First-principles data

formula & space group & case & theory & remark & result \\
\hline
ZrGa2-type TiAl$_2$ & - & under uniaxial strain of -1.2% in the [100] direction & MEAM (force field) & - & E$_{strain}$ 0.869 meV atom⁻¹; applied uniaxial stress (σ > 0 for tension) -1.401 GPa \\
gray antimony (Sb) & - & +3.6% biaxial strain in (0001), no Poisson relaxation & GGA-PBE & - & E$_{strain}$ 26.85 meV atom⁻¹; average in-plane normal stress (+ tensile, − compressive) 3.499 GPa \\
Mn$_3$Cd$_3$O$_8$ & C2/m & under uniaxial strain of -0.75% in the [010] direction & MACE-MPA-0 (machine-learned potential) & - & E$_{strain}$ 0.238 meV atom⁻¹; applied uniaxial stress (σ > 0 for tension) -0.802 GPa \\
ordered Hf$_{0.25}$Zr$_{0.25}$Ti$_{0.5}$O$_2$ & Cm & -3% axial strain along [010] at fixed cross-section & r²SCAN & - & E$_{strain}$ 10.90 meV atom⁻¹; applied uniaxial stress (σ > 0 for tension) -8.783 GPa \\
CaMgAsI & Pmm2 & +3% biaxial strain in the (001) plane, other dimensions held & PET-OMat-S+D3(BJ) (machine-learned potential) & - & E$_{strain}$ 11.24 meV atom⁻¹; average in-plane normal stress (+ tensile, − compressive) 1.599 GPa \\
BaTaO$_3$ & Pm$\bar{3}$m & biaxial ε$_∥$ = +1%, (111) plane & MACE-MPA-0 (machine-learned potential) & - & E$_{strain}$ 2.028 meV atom⁻¹; average in-plane normal stress (+ tensile, − compressive) 2.292 GPa \\
gamma-Nb$_4$N$_3$ & - & biaxial ε$_∥$ = -1.2%, (001) plane & PET-OMat-S (machine-learned potential) & - & E$_{strain}$ 7.254 meV atom⁻¹; average in-plane normal stress (+ tensile, − compressive) -8.168 GPa \\
Ba$_2$TiSnO$_6$ & P4/mmm & under uniaxial strain of +2% in the [001] direction & rigid-ion Morse (force field) & - & E$_{strain}$ 2.747 meV atom⁻¹; applied uniaxial stress (σ > 0 for tension) 3.224 GPa \\
ordered W$_{0.75}$Mo$_{0.25}$O$_3$ & I4mm & under uniaxial strain of -0.8% in the [001] direction & GGA-PBEsol & - & E$_{strain}$ 0.617 meV atom⁻¹; applied uniaxial stress (σ > 0 for tension) -1.545 GPa \\
nevskite (BiSe) & - & +1% biaxial strain in (0001), no Poisson relaxation & GFN1-xTB (tight binding) & - & E$_{strain}$ 2.273 meV atom⁻¹; average in-plane normal stress (+ tensile, − compressive) 1.303 GPa \\
Ba2SrTi3O9 & Amm2 & +0.8% biaxial strain in the (001) plane & PET-OMAD-S (machine-learned potential) & - & E$_{strain}$ 1.652 meV atom⁻¹; average in-plane normal stress (+ tensile, − compressive) 2.624 GPa \\
TiPtSi2 & Pmn21 & +1.5% biaxial strain in the (001) plane, other dimensions held & SevenNet-l3i5 (machine-learned potential) & - & E$_{strain}$ 5.841 meV atom⁻¹; average in-plane normal stress (+ tensile, − compressive) 3.975 GPa \\
Li$_2$PbSn & P4/mmm & under uniaxial strain of -1.5% in the [110] direction & MACE-MPA-0 (machine-learned potential) & - & E$_{strain}$ 0.406 meV atom⁻¹; applied uniaxial stress (σ > 0 for tension) -0.406 GPa \\
3C-SiC & - & biaxial ε$_∥$ = +1%, (111) plane & Tersoff (force field) & - & E$_{strain}$ 3.752 meV atom⁻¹; average in-plane normal stress (+ tensile, − compressive) 5.846 GPa \\
ordered Hf$_{0.5}$Zr$_{0.5}$O$_2$ & P2$_1$/m & +1% axial strain along [100] at fixed cross-section & PET-OMat-S (machine-learned potential) & - & E$_{strain}$ 0.924 meV atom⁻¹; applied uniaxial stress (σ > 0 for tension) 2.539 GPa \\
Pb4SSeTe2 & P2/m & +1.8% shear strain between [100] and [010] & PET-MAD-S 1.6 (machine-learned potential) & - & E$_{strain}$ 0.766 meV atom⁻¹; shear stress 0.434 GPa \\
In$_2$GaN$_3$ & Pm & +2.4% axial strain along [010] at fixed cross-section & PET-OMat-S (machine-learned potential) & - & E$_{strain}$ 5.990 meV atom⁻¹; applied uniaxial stress (σ > 0 for tension) 5.356 GPa \\
tetragonal CaTiO$_3$ & - & under uniaxial strain of -2% in the [110] direction & rigid-ion Morse (force field) & - & E$_{strain}$ 3.223 meV atom⁻¹; applied uniaxial stress (σ > 0 for tension) -4.671 GPa \\
LaYAl$_2$O$_6$ & I$\bar{4}$2m & under uniaxial strain of -1.5% in the [001] direction & r²SCAN & - & E$_{strain}$ 2.310 meV atom⁻¹; applied uniaxial stress (σ > 0 for tension) -4.739 GPa \\
B$_6$O & R$\bar{3}$m & -4.5% axial strain along [0001] at fixed cross-section & GGA-PBEsol & - & E$_{strain}$ 23.06 meV atom⁻¹; applied uniaxial stress (σ > 0 for tension) -22.85 GPa \\
TiNbGe$_2$Si$_2$ & C2 & under uniaxial strain of +1% in the [100] direction & PET-MAD-S 1.6 (machine-learned potential) & - & E$_{strain}$ 1.059 meV atom⁻¹; applied uniaxial stress (σ > 0 for tension) 2.231 GPa \\
NaFeN & P6$_3$mc & biaxial ε$_∥$ = -0.5%, (10$\bar{1}$0) plane & GGA-PBE & - & E$_{strain}$ 0.365 meV atom⁻¹; average in-plane normal stress (+ tensile, − compressive) -0.814 GPa \\
ordered Ga$_{0.5}$In$_{1.5}$O$_3$ & Cm & +2.4% biaxial strain in (001), no Poisson relaxation & GGA-PBE & - & E$_{strain}$ 8.874 meV atom⁻¹; average in-plane normal stress (+ tensile, − compressive) 4.523 GPa \\
MgO & Fm-3m & +0.8% biaxial strain in the (001) plane & SevenNet-0 (machine-learned potential) & - & E$_{strain}$ 0.907 meV atom⁻¹; average in-plane normal stress (+ tensile, − compressive) 1.859 GPa \\
Ta$_2$W$_3$ & Fmmm & under uniaxial strain of -1% in the [100] direction & PET-OMat-S (machine-learned potential) & - & E$_{strain}$ 1.477 meV atom⁻¹; applied uniaxial stress (σ > 0 for tension) -2.801 GPa \\
ScAlIn2O6 & R3 & +1.2% biaxial strain in the (10-10) plane & PET-OMAD-S (machine-learned potential) & - & E$_{strain}$ 2.918 meV atom⁻¹; average in-plane normal stress (+ tensile, − compressive) 3.414 GPa \\
brookite TiO$_2$ & - & biaxial ε$_∥$ = +1%, (001) plane & SevenNet-0 (machine-learned potential) & - & E$_{strain}$ 1.908 meV atom⁻¹; average in-plane normal stress (+ tensile, − compressive) 2.727 GPa \\
Cu3Au-type PdAu$_3$ & - & under uniaxial strain of +1.5% in the [001] direction & GGA-PBEsol & - & E$_{strain}$ 0.719 meV atom⁻¹; applied uniaxial stress (σ > 0 for tension) 0.854 GPa \\
ScGe2SbSe5 & - & sheet, +1.5% biaxial strain in its plane & GGA-PBEsol & - & E$_{strain}$ 3.324 meV atom⁻¹; average in-plane stress (tensile positive) 2.446 N/m \\
Hf$_4$Ti$_3$N$_7$ & C2/m & under uniaxial strain of -2% in the [010] direction & PET-OMAD-S (machine-learned potential) & - & E$_{strain}$ 4.869 meV atom⁻¹; applied uniaxial stress (σ > 0 for tension) -7.420 GPa \\
Si3C2Ge & Imm2 & -2% biaxial strain in the (001) plane & GGA-PBE & doubtful & E$_{strain}$ 7.574 meV atom⁻¹ \\
HfSnSi$_2$O$_8$ & I$\bar{4}$m2 & biaxial ε$_∥$ = -1%, (001) plane & LDA & - & E$_{strain}$ 2.640 meV atom⁻¹; average in-plane normal stress (+ tensile, − compressive) -4.169 GPa \\